exchange reaction TiH2F2(g) + SiH4(g) → TiH3F(g) + SiH3F(g) | transition-state theory with Eckart tunneling on ωB97M-V//ωB97X-D3(BJ) (remark: not checked against measurements) | base-10 logarithm of the limiting high-pressure rate constant k∞ in cm³ molecule⁻¹ s⁻¹ at 100 °C -25.0 | base-10 logarithm of the limiting high-pressure rate constant k∞ in cm³ molecule⁻¹ s⁻¹ at 200 °C -22.4 | base-10 logarithm of the limiting high-pressure rate constant k∞ in cm³ molecule⁻¹ s⁻¹ at 300 °C -20.6 | base-10 logarithm of the limiting high-pressure rate constant k∞ in cm³ molecule⁻¹ s⁻¹ at 400 °C -19.4
Ge(001)-(2×1) with no spectator adsorbates around the reaction site, reaction CH3* + H* → CH4(g) (recombinative desorption) at neighbouring atoms of two dimers in one row (Ge-CH3 and Sn-H), surface supercell of 2.56 nm² | rev-vdW-DF2//r²SCAN+rVV10 (remark: not checked against measurements) | ΔE to the non-interacting products (reaction energy) -0.01 eV | energy of reaction to the adsorbed products (desorption not included) 0.00 eV | desorption energy of the gas-phase product -0.01 eV
beta-Ga2O3, molybdenum replacing gallium (Mo_Ga), charge 0, spin 3/2, on the Ga site with 6 O at a mean 2.00 Å, about Cs symmetry, nucleus: Mo with 6 O at 2.06 to 2.13 Å, part of the defect and with the most spin | PBEsol on HSE06 geometries (remark: not checked against measurements) | eQV_zz/h for ⁹⁵Mo -2.43 MHz
alpha-quartz SiO2 in P3221, trigonal, sulfur-arsenic pair (S_O–As_Si), most favourable atomic arrangement for each defect charge | HSE (remark: not checked against measurements) | defect relaxation volume for q = 0 32.0 Å3
amorphous In-Zn oxide (In:Zn = 1:3), Zn atom (bonded to 4 O; 3.22 Å from the defect) at an O vacancy with one H 2.2 Å away (charge -1; as H on metal; the missing O was bonded to 1 In and 3 Zn; the metals nearest to the vacant site are Zn at 1.6 Å, In at 1.9 Å, Zn at 2.1 Å, Zn at 2.2 Å and Zn at 3.2 Å) | LAK on r²SCAN geometries (remark: such values missed their lab check; a learned potential made the glass; the structure isn't a minimum in HSE06; it may ionize in a larger cell; metals trap two of the electrons, and in HSE06 such forms are almost never as stable as charge +1) | zinc-67 quadrupolar coupling C_Q 23.9 MHz
3C-SiC in F-43m, Mn on Si's site, 3C polytype, charge -1, spin 2, about Cs symmetry, nucleus: Si with 4 C at 1.83 to 1.89 Å, 3.11 Å from the atom with the most spin | PBEsol on HSE06 geometries | local spin population from Voronoi analysis 0.031 electrons
Re_6 cluster on the clean TaC(100) surface, energetically preferred 3D or upright adsorption geometry | r²SCAN+rVV10 | smallest Re-Re separation within the cluster 2.44 Å | shortest distance to a surface C atom 2.00 Å | Bader charge transfer from the cluster to the support (positive when the cluster loses electrons) -0.32 e | cluster net spin magnetic moment from Hirshfeld analysis 1.0 μ_B | adhesion energy relative to the free cluster frozen in its supported geometry (positive = bound) 19.07 eV
Ru₁ on bare anatase TiO2(101) | r²SCAN+rVV10 (remark: this method missed its lab check on metal adatoms; a lower site may have been missed; it lies within the top layers, so is no ordinary adatom) | energy change on adsorbing an isolated atom on the surface (negative if bound) -3.100 eV
ZB GaAs, silicon-nitrogen pair (Si_Ga–N_As), charge 0, spin 1/2, about Cs symmetry, nucleus: Ga with 4 As at 2.44 to 2.51 Å, 4.3 Å from the atom with the most spin, mean of 2 alike | r²SCAN on HSE06 geometries (remark: this charge is never the stable one; probably depends on the cell's size) | local spin population from Voronoi analysis 0.027 electrons
Hf at the (11-22)[1-100] symmetric tilt grain boundary in hcp Ru, substituting on the most open Ru site, one solute atom per 0.95 nm² | r²SCAN (remark: this method missed its lab check) | segregation energy relative to a substitutional site in bulk Ru (negative = favorable segregation) -0.54 eV
amorphous In-Ga-Zn-O (In:Ga:Zn = 1:3:2), O vacancy holding one H (charge 0; as H on metal; the missing O was bonded to 1 In and 2 Ga; nearest metals Ga at 1.8 Å, Ga at 2.0 Å, In at 2.4 Å, Zn at 3.3 Å and In at 3.6 Å) | LAK on r²SCAN geometries (remark: not checked against measurements; a learned potential made the glass; this form is never the stable one in HSE06) | standard deviation of the full EPR spectrum due to In, Ga and H hyperfine splittings 694.5 mT | standard deviation of the complete electron paramagnetic resonance line shape from hyperfine coupling to all indium, gallium and hydrogen nuclei but the single largest contributor 10.9 mT | unpaired-spin participation ratio relative to the cell size (about 170 atoms) 0.027
interstitial H2 in a-InGaZnO with In:Ga:Zn = 4:2:3, mean over sites beside voids | HSE06 (relaxed in HSE06) + transition-state theory with r²SCAN prefactors (remark: a learned potential made the glass; not checked against measurements) | log₁₀(k/s⁻¹) of the lowest-barrier H2 migration hop at 100 °C, q = 0 -5.6 | log₁₀(k/s⁻¹) of the lowest-barrier H2 migration hop at 250 °C, q = 0 -0.4 | log₁₀(k/s⁻¹) of the lowest-barrier H2 migration hop at 400 °C, q = 0 2.5